First-principles data

r2SCAN-D4/SMD//B3LYP-D4 with no outer waters predicts that the aqueous equilibrium [Fe(H2O)6]²⁺ + F⁻ ⇌ [FeF(H2O)5]⁺ + H2O (remark: the same calculation in ωB97M-V/SMD missed its lab check; the method's mean absolute error on like measurements is 8.8 log units) has a log10 of the binding constant at 25 °C of 17.2.
PBE0-D3(BJ)/SMD//B3LYP-D4 with no outer waters gives the complex formation equilibrium NH3 + [Hg(H2O)6]²⁺ ⇌ [Hg(NH3)(H2O)5]²⁺ + H2O in aqueous medium (remark: the same calculation in ωB97M-V/SMD missed its lab check; the method's mean absolute error on like measurements is 8.8 log units) a log10 of the binding constant at 25 °C of 11.5.
r2SCAN-D4/SMD//B3LYP-D4 with no outer waters predicts that the aqueous-phase ligand exchange [Ba(H2O)9]²⁺ + C6H4O2²⁻ → [Ba(C6H4O2)(H2O)8] + H2O (ligand, in any protonation state: catecholate) (remark: the same calculation in ωB97M-V/SMD missed its lab check; the method's mean absolute error on like measurements is 8.8 log units) has a log10 of the binding constant at 25 °C of 12.9.
ωB97M-V/SMD//B3LYP-D4 with 12 explicit outer waters predicts that [Co(H2O)6]²⁺ + C4H5NO4²⁻ = [Co(C4H5NO4)(H2O)3] + 3 H2O (aqueous) (ligand, in any protonation state: iminodiacetate) (remark: this method missed its lab check; the method's mean absolute error on like measurements is 1.8 log units; a structure keeps a stray imaginary mode) has a log10 of the binding constant at 25 °C of 13.3 and a standard Gibbs energy of reaction at 25 °C of -75.9 kJ/mol.
PBE0-D3(BJ)/SMD//B3LYP-D4 with no outer waters predicts that the reaction [Fe(NH3)2(H2O)4]³⁺ + NH3 ⇌ [Fe(NH3)3(H2O)3]³⁺ + H2O in aqueous solution (remark: the same calculation in ωB97M-V/SMD missed its lab check; the method's mean absolute error on like measurements is 8.8 log units) has a log10 of the binding constant at 25 °C of 6.9.
r2SCAN-D4/SMD//B3LYP-D4 with no outer waters predicts that [Cu(H2O)6]²⁺ + C7H4O3²⁻ = [Cu(C7H4O3)(H2O)4] + 2 H2O (aqueous) (ligand, in any protonation state: salicylate) (remark: the same calculation in ωB97M-V/SMD missed its lab check; the method's mean absolute error on like measurements is 8.8 log units) has a log10 of the binding constant at 25 °C of 28.4.
ωB97M-V/SMD//B3LYP-D4 with 12 explicit outer waters gives the reaction [Cu(C6H4O2)(H2O)2] + C6H4O2²⁻ ⇌ [Cu(C6H4O2)2]²⁻ + 2 H2O in aqueous solution (ligand, in any protonation state: catecholate) (remark: this method missed its lab check; the method's mean absolute error on like measurements is 1.8 log units; a ligand is largely a radical, so the oxidation state is only formal) a log10 of the binding constant at 25 °C of 16.9 and a standard Gibbs energy of reaction at 25 °C of -96.5 kJ/mol.
LC-ωPBE-D3(BJ)/SMD//B3LYP-D4 with no outer waters predicts that the aqueous equilibrium [Cu(H2O)4]⁺ + S2O3²⁻ ⇌ [Cu(S2O3)(H2O)3]⁻ + H2O (ligand, in any protonation state: thiosulfate) (remark: the same calculation in ωB97M-V/SMD missed its lab check; the method's mean absolute error on like measurements is 8.8 log units) has a log10 of the binding constant at 25 °C of 16.0.
LC-ωPBE-D3(BJ)/SMD//B3LYP-D4 with no outer waters predicts that the complexation equilibrium [Fe(H3SiO4)(H2O)5]²⁺ + H3SiO4⁻ ⇌ [Fe(H3SiO4)2(H2O)4]⁺ + H2O in water (ligand, in any protonation state: silicate) (remark: the same calculation in ωB97M-V/SMD missed its lab check; the method's mean absolute error on like measurements is 8.8 log units) has a log10 of the binding constant at 25 °C of 17.7.
ωB97M-V/SMD//B3LYP-D4 with 12 explicit outer waters gives the reaction of [Ga(H2O)6]³⁺ with C7H5O2⁻ in water to give [Ga(C7H5O2)(H2O)5]²⁺ and H2O (ligand, in any protonation state: benzoate) (remark: this method missed its lab check; the method's mean absolute error on like measurements is 1.8 log units) a log10 of the binding constant at 25 °C of 7.4 and a standard Gibbs energy of reaction at 25 °C of -42.3 kJ/mol.
LC-ωPBE-D3(BJ)/SMD//B3LYP-D4 with no outer waters predicts that the complexation equilibrium [Ga(NO3)(H2O)5]²⁺ + NO3⁻ ⇌ [Ga(NO3)2(H2O)4]⁺ + H2O in water (ligand, in any protonation state: nitrate) (remark: the same calculation in ωB97M-V/SMD missed its lab check; the method's mean absolute error on like measurements is 8.8 log units) has a log10 of the binding constant at 25 °C of 1.2.
r2SCAN-D4/SMD//B3LYP-D4 with 12 explicit outer waters predicts that [InF3(H2O)3] + F⁻ = [InF4(H2O)2]⁻ + H2O in water (remark: the same calculation in ωB97M-V/SMD missed its lab check; the method's mean absolute error on like measurements is 1.9 log units) has a log10 of the binding constant at 25 °C of -2.2.
r2SCAN-D4/SMD//B3LYP-D4 with no outer waters gives the aqueous equilibrium [AuCl2]⁻ + Cl⁻ ⇌ [AuCl3]²⁻ (remark: the same calculation in ωB97M-V/SMD missed its lab check; the method's mean absolute error on like measurements is 8.8 log units) a log10 of the binding constant at 25 °C of -10.8.
ωB97M-V/SMD//B3LYP-D4 with no outer waters gives the binding of C6H6NO6³⁻ to [Ni(H2O)6]²⁺ in water to give [Ni(C6H6NO6)(H2O)2]⁻ and 4 H2O (ligand, in any protonation state: nitrilotriacetate) (remark: this method missed its lab check; the method's mean absolute error on like measurements is 8.1 log units) a log10 of the binding constant at 25 °C of 32.1 and a standard Gibbs energy of reaction at 25 °C of -183.2 kJ/mol.
PBE0-D3(BJ)/SMD//B3LYP-D4 with no outer waters predicts that [Ru(C2H7NO)(H2O)4]³⁺(aq) + C2H7NO(aq) ⇌ [Ru(C2H7NO)2(H2O)2]³⁺(aq) + 2 H2O (ligand, in any protonation state: ethanolamine) (remark: the same calculation in ωB97M-V/SMD missed its lab check; the method's mean absolute error on like measurements is 8.8 log units) has a log10 of the binding constant at 25 °C of 14.7.
ωB97M-V/SMD//B3LYP-D4 with 12 explicit outer waters plus a DLPNO-CCSD(T) correction found without them gives the complexation equilibrium [Bi(H2O2)(OH)(H2O)4]²⁺ + HO2⁻ ⇌ [Bi(HO2)2(H2O)4]⁺ + H2O in water (ligand, in any protonation state: peroxide) (remark: the same calculation in ωB97M-V/SMD missed its lab check; the method's mean absolute error on like measurements is 2.3 log units) a log10 of the binding constant at 25 °C of 9.7.
ωB97M-V/C-PCM//B3LYP-D4 with no outer waters predicts that the reaction [Cu(H2O)4]⁺ + CH4N2S ⇌ [Cu(CH4N2S)(H2O)3]⁺ + H2O in aqueous solution (ligand, in any protonation state: thiourea) (remark: the same calculation in ωB97M-V/SMD missed its lab check) has a log10 of the binding constant at 25 °C of 6.7.
DLPNO-CCSD(T)/CBS//B3LYP-D4 plus ωB97M-V/SMD solvation with no outer waters predicts that the reaction [In(H2O)6]³⁺ + Cl⁻ ⇌ [InCl(H2O)5]²⁺ + H2O in aqueous solution (remark: the same calculation in ωB97M-V/SMD missed its lab check; the method's mean absolute error on like measurements is 9.5 log units) has a log10 of the binding constant at 25 °C of 15.8.
PBE0-D3(BJ)/SMD//B3LYP-D4 with 12 explicit outer waters predicts that the reaction of [CuF(H2O)5]⁺ with F⁻ in water to give dissolved [CuF2(H2O)4] and H2O (remark: the same calculation in ωB97M-V/SMD missed its lab check; the method's mean absolute error on like measurements is 2.2 log units; a structure keeps a stray imaginary mode) has a log10 of the binding constant at 25 °C of -1.4.
r2SCAN-D4/SMD//B3LYP-D4 with no outer waters gives the complex formation equilibrium NH3 + [Co(H2O)6]²⁺ ⇌ [Co(NH3)(H2O)5]²⁺ + H2O in aqueous medium (remark: the same calculation in ωB97M-V/SMD missed its lab check; the method's mean absolute error on like measurements is 8.8 log units) a log10 of the binding constant at 25 °C of 5.1.
PBE0-D3(BJ)/SMD//B3LYP-D4 with no outer waters gives the reaction [Ce(H2O)8]³⁺ + F⁻ ⇌ [CeF(H2O)7]²⁺ + H2O in aqueous solution (remark: the same calculation in ωB97M-V/SMD missed its lab check; the method's mean absolute error on like measurements is 8.8 log units) a log10 of the binding constant at 25 °C of 18.5.
PBE0-D3(BJ)/SMD//B3LYP-D4 with no outer waters predicts that the aqueous equilibrium [Mn(H2O)6]²⁺ + C2H7NO ⇌ [Mn(C2H7NO)(H2O)4]²⁺ + 2 H2O (ligand, in any protonation state: ethanolamine) (remark: the same calculation in ωB97M-V/SMD missed its lab check; the method's mean absolute error on like measurements is 8.8 log units) has a log10 of the binding constant at 25 °C of 5.1.
LC-ωPBE-D3(BJ)/SMD//B3LYP-D4 with no outer waters gives the aqueous equilibrium [Ru(NH3)5(H2O)]³⁺ + NH3 ⇌ [Ru(NH3)6]³⁺ + H2O (remark: the same calculation in ωB97M-V/SMD missed its lab check; the method's mean absolute error on like measurements is 8.8 log units) a log10 of the binding constant at 25 °C of 8.6.
ωB97M-V/SMD//B3LYP-D4 with 12 explicit outer waters plus a DLPNO-CCSD(T) correction found without them gives the aqueous equilibrium [PdCl3(H2O)]⁻ + Cl⁻ ⇌ [PdCl4]²⁻ + H2O (remark: the same calculation in ωB97M-V/SMD missed its lab check; the method's mean absolute error on like measurements is 2.3 log units) a log10 of the binding constant at 25 °C of -2.9.
r2SCAN-D4/SMD//B3LYP-D4 with 12 explicit outer waters gives the aqueous-phase ligand exchange [Cu(H2O)4]⁺ + C2H2N3⁻ → [Cu(C2H2N3)(H2O)2] + 2 H2O (ligand, in any protonation state: 1,2,3-triazole) (remark: the same calculation in ωB97M-V/SMD missed its lab check; the method's mean absolute error on like measurements is 1.9 log units) a log10 of the binding constant at 25 °C of 10.8.
PBE0-D3(BJ)/SMD//B3LYP-D4 with 12 explicit outer waters gives the solution-phase equilibrium C3H4N2 + [Cd(H2O)7]²⁺ ⇌ [Cd(C3H4N2)(H2O)5]²⁺ + 2 H2O (solvent: water) (ligand, in any protonation state: pyrazole) (remark: the same calculation in ωB97M-V/SMD missed its lab check; the method's mean absolute error on like measurements is 2.2 log units) a log10 of the binding constant at 25 °C of 5.5.
ωB97M-V/SMD//B3LYP-D4 with 12 explicit outer waters plus a DLPNO-CCSD(T) correction found without them predicts that the aqueous equilibrium [Cu(H2O)4]⁺ + C3H2O4²⁻ ⇌ [Cu(C3H2O4)(H2O)2]⁻ + 2 H2O (ligand, in any protonation state: malonate) (remark: the same calculation in ωB97M-V/SMD missed its lab check; the method's mean absolute error on like measurements is 2.3 log units) has a log10 of the binding constant at 25 °C of 6.0.
r2SCAN-D4/SMD//B3LYP-D4 with 12 explicit outer waters predicts that the aqueous equilibrium [MnCl3(H2O)2]⁻ + Cl⁻ ⇌ [MnCl4]²⁻ + 2 H2O (remark: the same calculation in ωB97M-V/SMD missed its lab check; the method's mean absolute error on like measurements is 1.9 log units) has a log10 of the binding constant at 25 °C of -4.6.
PBE0-D3(BJ)/SMD//B3LYP-D4 with 12 explicit outer waters predicts that the reaction [Co(H2O)6]³⁺ + C2H4NO2⁻ ⇌ [Co(C2H4NO2)(H2O)4]²⁺ + 2 H2O in aqueous solution (ligand, in any protonation state: glycinate) (remark: the same calculation in ωB97M-V/SMD missed its lab check; the method's mean absolute error on like measurements is 2.2 log units) has a log10 of the binding constant at 25 °C of 19.6.
LC-ωPBE-D3(BJ)/SMD//B3LYP-D4 with no outer waters predicts that the reaction [Cr(H2O)6]³⁺ + C2H4NO2⁻ ⇌ [Cr(C2H4NO2)(H2O)4]²⁺ + 2 H2O in aqueous solution (ligand, in any protonation state: glycinate) (remark: the same calculation in ωB97M-V/SMD missed its lab check; the method's mean absolute error on like measurements is 8.8 log units) has a log10 of the binding constant at 25 °C of 24.8.
r2SCAN-D4/SMD//B3LYP-D4 with 12 explicit outer waters gives the complexation equilibrium [Co(H2O)6]²⁺ + C6H4N3⁻ ⇌ [Co(C6H4N3)(H2O)5]⁺ + H2O in water (ligand, in any protonation state: benzotriazole) (remark: the same calculation in ωB97M-V/SMD missed its lab check; the method's mean absolute error on like measurements is 1.9 log units) a log10 of the binding constant at 25 °C of 4.5.
PBE0-D3(BJ)/SMD//B3LYP-D4 with no outer waters gives the aqueous equilibrium [TeCl4(H2O)2] + Cl⁻ ⇌ [TeCl5]⁻ + 2 H2O (remark: the same calculation in ωB97M-V/SMD missed its lab check; the method's mean absolute error on like measurements is 8.8 log units) a log10 of the binding constant at 25 °C of 12.4.